First-principles data

compound	case	functional	Ge-O distance at the transition state (a bond that the reaction forms) [Å]	Br-H distance at the transition state (a bond that the reaction forms) [Å]	O-H distance at the transition state (a bond that the reaction breaks) [Å]	Ge-Br distance at the transition state (a bond that the reaction breaks) [Å]	lower bound on the transition state's imaginary frequency [cm-1]
Ge(100)-(2×1), with one Br on each dimer atom	etch step (*Ge)2(*GeBr)GeBr + H2O(g) → (*Ge)2(*GeBr)Ge(OH) + HBr(g) (H2O replacing Br), 1.28 nm² cell	r²SCAN+rVV10	1.87	1.64	1.25	3.46	200